First-principles data

With r2SCAN+U+rVV10, we obtain for Cs2NaNiBr6 in P-3m1 a Ni 3d partial density of states at the Fermi level per eV per Ni atom of 0.20 and a Br 4p partial density of states at the Fermi level per eV per Br atom of 0.36.
Calculations on C8H12B2N4O5 in P21212 with r2SCAN+rVV10 yield a m*_DOS (electrons) of 4.6 m0, a conduction-band effective DOS at 300 K of 2.5e+20 cm^-3, an energy separation to the next conduction band of 0.00 eV, a hole eff. mass of 2.5 m0, a density of states effective mass of holes of 4.5 m0 and a valence band effective density of states N_v at 300 K of 2.4e+20 cm^-3.